Simulation summary

compound, space group, case, functional, remark, result
AgSn, R-3m, -, LDA, -, enthalpy of formation 0.10 eV/atom
F1 N1 V1, Cmmm, -, r²SCAN, not the ground state, calculated electronic band gap 0.00 eV
Cu1 Ga1 Mg4 O6, P2/m, 4 GPa, SevenNet-l3i5 (machine-learned potential), -, average volume per atom 9.6 A^3/atom
Hf2 O8 Ti1 Zr1, P-4m2, 6 GPa, GLLB-SC, -, calculated Eg^dir 4.285 eV
ordered MoS0.5Te1.5, P3m1, -1% equibiaxial strain in (0001), rev-vdW-DF2, -, "harmonic mean of the directional hole effective masses 1.549 m_0; energy relative to the unstrained structure 2.759 meV/atom; average in-plane normal stress (+ tensile, − compressive) -1.823 GPa"
Si2 Ta1 Ti1, P-6m2, -3.6% equibiaxial strain in (010), PBE, -, calculated electronic band gap 0.00 eV
BaCoAlF7, C2/c, -, PBE+U, -, enthalpy of formation -3.51 eV/atom
BaSrMn2O6, P-6m2, -2.4% uniaxial strain along [1-100], PBE, not the ground state, magnetization M 0.60 Bohr magnetons per atom